| Crystal | Case | Theory | Remark | Preferred charge state for a Fermi level at the valence band top of amorphous InGaZn4O7 [e] | Most stable charge state when EF lies at the CBM of a-InGaZn4O7 [e] |
|---|---|---|---|---|---|
| a regular O atom (as a self-trapping site) near the interface of amorphous Al2O3 on amorphous InGaZn4O7 | 3.0 Å into the amorphous Al2O3 from interface 1, at a site bonded to 2 Al | HISS | one site in one model; shallow levels aren't counted | 1 | 0.00 |